According to r2SCAN, RhNi5Cu6 in P2/m has a lattice constant a of 4.378 Å, a lattice constant b of 5.021 Å and a lattice constant c of 6.160 Å.
At the PBEsol level, ordered ZrNbTa₂Si₁.₅Ge₀.₅ in I4mm shows a density of states within about 0.4 eV of the Fermi level of 0.460 states/eV per atom and an energy of mixing from ZrNbTa2Ge2 and ZrNbTa2Si2 in the P4mm structure of -3.502 meV/atom.